Computed values

At the anisotropic Eliashberg theory in PBEsol level, BaAu2Ge2 in I4/mmm shows a superconducting temperature by anisotropic Eliashberg theory of 1.9 K.